| Formula | Space group | Case | measured | Functional | Result |
|---|---|---|---|---|---|
| ordered Sr<sub>0.25</sub>Ca<sub>0.75</sub>O | R-3m | - | - | r²SCAN | r2SCAN high-frequency relative permittivity 3.54 |
| Ga2AlN3 | Imm2 | - | - | strained cells' levels (r2SCAN, without spin-orbit coupling) | hole deformation potential Ξ<sub>h</sub> 2.8 eV |
| ottemannite Sn2S3 | Pnma | - | - | HSE06 with spin-orbit coupling where it matters, at 300 K | m*<sub>DOS</sub>,h (HSE06) 1.48 m_0; HSE06 electron DOS mass 2.63 m_0 |
| Pt<sub>6</sub>ZrY | Fm-3m | spin-orbit: if heavy | - | Ziman's formula (on r2SCAN's electron-phonon coupling, with PBEsol's spin-orbit correction) | phonon-limited TCR at 300 K (r2SCAN, including any SOC correction) 0.349 % per K |
| KHoO2 | R-3m | - | - | r2SCAN+rVV10 | average volume per atom 15.6 Å³/atom |
| zinc blende gallium bismuthide | - | - | - | r2SCAN+rVV10 | ρ 7.34 g/cc; formation energy ΔE<sub>cp</sub> relative to the most competing phases 5 meV per atom; cohesive energy of the solid 2.78 eV/atom; electronic DOS g(E<sub>F</sub>) 0.05 per eV per atom |
| V<sub>2</sub>AgO<sub>6</sub> | P-1 | - | - | r2SCAN+U | phonon mean free path at 50% cumulative lattice thermal conductivity at 300 K (BTE, r2SCAN+U) 10.5 nm; four-phonon contribution to the total scattering rate of heat-carrying phonons at 300 K (BTE, r2SCAN+U) 6.9 % |
| AlCu<sub>3</sub>Se<sub>4</sub> | I-42m | - | - | r2SCAN, from the elastic constants | longitudinal elastic wave velocity of the polycrystalline aggregate 4.28 km s⁻¹; S-wave velocity V<sub>S</sub> of the polycrystalline aggregate 1.80 km s⁻¹; Θ<sub>D</sub> (elastic) 218 K |
| AgCa | Cmcm | - | - | optB86b-vdW | total magnetic moment per atom 0.00 μ_B/atom |
| zirconium germanate | I4<sub>1</sub>/a | - | - | derived from AMSET without the carriers' screening of phonons (r2SCAN's bands fitted to HSE06's, with spin-orbit coupling), and from the phonons' Boltzmann equation (r2SCAN) | figure of merit zT at 900 K and optimal electron doping, with κ<sub>l</sub> scaled from its 300 K value 0.123 |
| BeZnSi<sub>2</sub>N<sub>4</sub> | Pc | - | - | Meep, on r2SCAN with the gap of HSE06 | wire-grid polarizer extinction ratio at 193 nm 1.3 dB; wire-grid transmission for the passed polarisation at 193 nm 85 % |
| Ca4Bi3 | I-43d | - | - | r²SCAN | ρ 5.82 g/cc; formation energy ΔE<sub>cp</sub> relative to the most competing phases 5 meV per atom; cohesive energy of the solid 3.19 eV/atom; electronic DOS g(E<sub>F</sub>) 0.73 per eV per atom |
| BiSbTeSe2 | R3m | - | - | r2SCAN+rVV10 | min. optical phonon freq. 40 cm^-1; maximum zone-center phonon frequency with LO-TO splitting 186 cm^-1 |
| In<sub>4</sub>PtLa | Cmcm | - | - | r²SCAN | bulk elastic modulus 77 GPa |
| Pb<sub>3</sub>CdZr<sub>5</sub> | P6<sub>3</sub>/mcm | - | - | r2SCAN, intrinsic part, bands filled at 300 K | r2SCAN spin Hall conductivity with spin polarization parallel to the spin current 218 ħ/e S/cm; spin Hall conductivity (r2SCAN) -199 ħ/e S/cm |
| Ge<sub>3</sub>Se<sub>4</sub> | C2/m | - | - | r²SCAN | ρ 5.50 g/cc; formation energy ΔE<sub>cp</sub> relative to the most competing phases 133 meV per atom; cohesive energy of the solid 3.25 eV/atom; electronic DOS g(E<sub>F</sub>) 0.33 per eV per atom |
| Sc<sub>4</sub>Ra<sub>3</sub>O<sub>9</sub> | R-3m | - | - | HSE06 | calculated direct gap E<sub>g</sub>^dir 5.21 eV |
| Zr<sub>4</sub>C<sub>3</sub> | C2/m | - | - | r²SCAN | r2SCAN resistivity of a square wire of width 8 nm at 300 K, including any spin-orbit correction 38.5 μΩ cm; τ<sub>Drude</sub> (300 K, r2SCAN, SOC-corrected where applicable) 15.2 fs; phonon contribution to the resistivity at 77 K from Ziman's formula with the r2SCAN functional and any spin-orbit coupling (SOC) correction 2.17 μΩ cm; Drude plasma frequency from r2SCAN, SOC-corrected where applicable 3.27 eV; phonon-limited (1/ρ)(dρ/dT) at T = 300 K 0.458 % per K; r2SCAN electrical resistivity anisotropy ratio (max/min, including any SOC correction) 1.68 |
| CoZr<sub>6</sub>Sb<sub>2</sub> | P-62m | - | - | r²SCAN | total magnetic moment per atom 0.00 μ_B/atom |
| YNi2Ge2 | I4/mmm | - | - | r2SCAN+rVV10 | photon-energy span of the hyperbolic band 0.00 eV; chroma 2; CIELAB L* 69; colour coordinate a* 0.00; CIELAB b* -2; minimum ħω_p over polarizations 4.49 eV |
| Be<sub>3</sub>Pd<sub>2</sub>Rh | P4/mmm | (102) facet | - | r²SCAN | surface energy per unit area 2.29 J/m^2 |
| Na4Au3Al | I4/mcm | - | - | r²SCAN | mean Al 2p3/2 core-level shift due to screening 0.06 eV |
| calcite-type VBO3 | R-3c | start: r²SCAN+U | - | G₀W₀@r2SCAN+U | G0W0(r2SCAN+U) quasiparticle gap 2.38 eV; smallest same-spin direct gap from G0W0 on top of r²SCAN+U 2.44 eV; conduction band edge spin splitting (G0W0 on r2SCAN+U) 1.20 eV; spin splitting ΔE<sub>VBM</sub> (G₀W₀/r²SCAN+U) 2.59 eV |
| Ca<sub>2</sub>SrO<sub>3</sub> | P-3m1 | - | - | DD-RSH-CAM with spin-orbit coupling | calculated band gap 6.64 eV |
| Hf4ZrC5 | I4/m | - | - | linear response in r2SCAN | dimensionless e-ph coupling constant 0.19 |
| LaBO3 | Pnma | - | - | r²SCAN | calculated direct gap E<sub>g</sub>^dir 5.29 eV |
| MnZnF<sub>6</sub> | R-3 | - | saturation moment per atom 0.359 μB (LiSbF6 type, 4.2 K, magnetization vs 1/H) | r²SCAN | largest atomic magnetic moment 2.44 Bohr magnetons; magnetization 0.37 T; lowest energy among non-FM spin configurations, referenced to FM 1 meV per magnetic atom |
| CdCu<sub>2</sub>SiTe<sub>2</sub>S<sub>2</sub> | Fmm2 | - | - | r2SCAN+rVV10 | ρ 5.31 g/cc; formation energy ΔE<sub>cp</sub> relative to the most competing phases 73 meV per atom; cohesive energy of the solid 3.55 eV/atom |
| AlZnCa<sub>3</sub> | Cmcm | - | - | r2SCAN, from the optical spectrum | plasma frequency of the Drude term 3.81 eV |
| TiV2O4 | Fd-3m | - | - | r2SCAN+U | phonon mean free path at 50% cumulative lattice thermal conductivity at 300 K (BTE, r2SCAN+U) 89.9 nm; four-phonon contribution to the total scattering rate of heat-carrying phonons at 300 K (BTE, r2SCAN+U) 7.0 % |
| Bi<sub>3</sub>TlO<sub>4</sub>Br<sub>2</sub> | Amm2 | - | - | AMSET (on r2SCAN's bands) | electron mobility (μ<sub>e</sub>) in the PD 10.9 cm²/(V s); hole mobility in the photodiode 2.2 cm²/(V s) |
| yttrium sesquicarbide | I-43d | - | density 5.09 g/cm³ (Pu2C3 type, X-ray density; prepared at 70 kbar, 1300 C, X-ray diffraction) | r²SCAN | ρ 5.07 g/cc; formation energy ΔE<sub>cp</sub> relative to the most competing phases 70 meV per atom; cohesive energy of the solid 6.61 eV/atom; electronic DOS g(E<sub>F</sub>) 0.24 per eV per atom |